Computed values

Compound	Case	Theory	Remark	Result
clean (100) surface of TiN	MoCl5 adsorbed on a full inhibitor layer of pentanenitrile (bound by BuCN → C5H8N* + ½ H2; 2.8 per nm²), less one molecule per cell,, 1.78 nm² supercell	transition-state theory on optB88-vdW//r2SCAN+rVV10	not checked against measurements; its electronic state is in doubt; with estimated vibrations	Arrhenius activation energy of molecular desorption (400 °C) 4.94 eV; log10 of the rate constant of molecular desorption in s⁻¹ (250 °C) -28.4; log10 of the rate constant of molecular desorption in s⁻¹ (400 °C) -17.7; log10 of the rate constant of molecular desorption in s⁻¹ (550 °C) -11.0
clean (110) facet of W	tricarbonyl(cycloheptatriene)molybdenum adsorbed on a full inhibitor layer of aniline (bound by aniline → C6H6N* + ½ H2; 2.7 per nm²), less one molecule per cell,, 1.48 nm² supercell	transition-state theory on r2SCAN+rVV10	not checked against measurements; with estimated vibrations	Arrhenius activation energy of molecular desorption (250 °C) 1.65 eV; log10 of the prefactor of molecular desorption in s⁻¹ (250 °C) 21.6; log10 of the rate constant of molecular desorption in s⁻¹ (150 °C) 1.9; log10 of the rate constant of molecular desorption in s⁻¹ (250 °C) 5.7; log10 of the rate constant of molecular desorption in s⁻¹ (350 °C) 8.2
amorphous HfO2 film surface with an areal OH density of 6.7/nm²	trimethylgallium adsorbed on a full inhibitor layer of aniline (bound by aniline + OH* → C6H6N* + H2O; 4.2 per nm²), less one molecule per cell,, 1.19 nm² supercell	transition-state theory on HSE06-D3(BJ)//r2SCAN+rVV10	not checked against measurements; one patch of a glass that a learned potential made; with estimated vibrations	Arrhenius activation energy of molecular desorption (250 °C) 0.65 eV; log10 of the rate constant of molecular desorption in s⁻¹ (150 °C) 8.3; log10 of the rate constant of molecular desorption in s⁻¹ (250 °C) 9.8; log10 of the rate constant of molecular desorption in s⁻¹ (350 °C) 10.8
clean (0001) facet of Ru	bis(ethylcyclopentadienyl)ruthenium adsorbed on a full inhibitor layer of (3-aminopropyl)triethoxysilane (bound by APTES → SiC9H22NO3* + ½ H2; 1.3 per nm²), less one molecule per cell,, 1.57 nm² supercell	transition-state theory on optB88-vdW//r2SCAN+rVV10	not checked against measurements; with estimated vibrations	Arrhenius activation energy of molecular desorption (250 °C) 1.68 eV; log10 of the rate constant of molecular desorption in s⁻¹ (150 °C) -1.6; log10 of the rate constant of molecular desorption in s⁻¹ (250 °C) 2.3; log10 of the rate constant of molecular desorption in s⁻¹ (350 °C) 4.9
amorphous SiO2 film surface with an areal OH density of 4.1/nm²	HfCl4 adsorbed on a full inhibitor layer of phenol (bound by phenol + OH* → C6H5O* + H2O; 4.1 per nm²), 1.45 nm² supercell	transition-state theory on optB88-vdW//r2SCAN+rVV10	not checked against measurements; one patch of a glass that a learned potential made; the slab has a lower form; with estimated vibrations	Arrhenius activation energy of molecular desorption (250 °C) 0.60 eV; log10 of the rate constant of molecular desorption in s⁻¹ (150 °C) 9.3; log10 of the rate constant of molecular desorption in s⁻¹ (250 °C) 10.7; log10 of the rate constant of molecular desorption in s⁻¹ (350 °C) 11.6